| crystal | symmetry | theory | remark | ΔH_mix relative to HfTi3O8 (P3m1) and HfSn3O8 (P3m1) [meV/atom] |
|---|---|---|---|---|
| HfTi2SnO8 | P3m1 | PBE | doubtful: the cell and its end members may not have kept one structure | -15.57 |